* Cu (111), bare, reaction Ru(chd)(CO)3 → Ru(chd)(CO)2* + CO* (Ru(chd)(CO)3 = tricarbonyl(1,3-cyclohexadiene)ruthenium) at a full inhibitor layer of acetylacetone (enol) (bound by Hacac → C5H7O2* + ½ H2; 2.7 per nm²), 10 Pa gas pressure, 1.48 nm² cell: transition-state theory on optB88-vdW//r²SCAN+rVV10 (remark: not checked against measurements; an unconfirmed saddle; the inhibitors move aside, over an unknown barrier; with estimated vibrations) Arrhenius activation energy of the reaction from the adsorbed state (250 °C) 1.10 eV, log10 of the rate constant of the reaction from the adsorbed state in s⁻¹ (250 °C) 1.9, log10 of the reverse rate constant in s⁻¹ (250 °C) -1.9, log10 of the reaction probability per collision (250 °C) -12.5
* a-SiO₂ (4.1 OH/nm²), reaction O-H* + Ru(EtCp)2 → O-Ru(EtCp)* + EtCpH (Ru(EtCp)2 = bis(ethylcyclopentadienyl)ruthenium) at a full inhibitor layer of (tert-butyl)(dimethylamino)dimethylsilane (bound by SiMe2(tBu)(NMe2) + H* → SiC6H15* + C2H7N; 2.1 per nm²), supercell area of 1.45 nm²: HSE06-D3(BJ)//r²SCAN+rVV10 (remark: not checked against measurements; one patch of a glass that a learned potential made; the slab has a lower form) reaction energy (from the separated reactants to the adsorbed products) 1.83 eV